First-principles data

ordered Sc₀.₆₂₅In₀.₃₇₅N (No. 25); PET-OMat-S (machine-learned potential); lowest optical phonon at the zone centre (negative if imaginary): 102.4 cm⁻¹
AlRu₂Mn (No. 139), ε_biax = -3% in the (001) plane, all other strains zero; PET-OMat-S (machine-learned potential); energy relative to the unstrained cell: 40.52 meV/atom; mean in-plane stress, positive in tension: -17.81 GPa
Cd₈SSe₄Te₃ (No. 156); DFT (PBE); lattice constant a: 4.473 Å; lattice constant c: 29.25 Å; density: 5.342 g/cm³; mean distance to the nearest neighbour: 2.707 Å; shortest distance from Cd to its first shell of neighbours: 2.569 Å; longest distance from Cd to its first shell of neighbours: 2.868 Å
CrTaN₂ (No. 156); MACE-MPA-0 (machine-learned potential); formation energy: -0.68 eV per atom